First-principles data

- YZrFe₂Co₂ (space group Imm2): DFT (PBE) volume 15 Å^3/atom